DFT (r2SCAN) run on monoclinic AlBNP (Cm, #8) finished: distance from boron to the closest atom in its first coordination shell = 1.575 Å, d_max from B to its first coordination shell = 1.967 Å
DFT (PBE) run on monoclinic InB2N3 (Cm, #8) finished: distance from boron to the closest atom in its first coordination shell = 1.450 Å, d_max from B to its first coordination shell = 1.521 Å